DFT results

| compound | space group | theory | remark | result |
|---|---|---|---|---|
| TlLa3O6 | R-3 | r²SCAN | - | electron self-trapping energy 0.88 eV; electron polaron level depth (E_CBM − ε_pol) 2.08 eV; energy gain from electron self-localization on a metal or metalloid atom 0.88 eV |
| SnWO4 | P213 | r²SCAN | - | electron self-trapping energy 1.11 eV; electron polaron level depth (E_CBM − ε_pol) 2.45 eV; energy gain from electron self-localization on a metal or metalloid atom 1.11 eV |
| Ag2Au4Ga3Al3O12 | P2/m | r²SCAN | no self-trapped carrier was found | electron self-trapping energy 0.00 eV |
| Rb2CaHgF6 | P2_1/c | r²SCAN | - | electron self-trapping energy 1.25 eV; electron polaron level depth (E_CBM − ε_pol) 3.04 eV; energy gain from electron self-localization on a metal or metalloid atom 1.25 eV |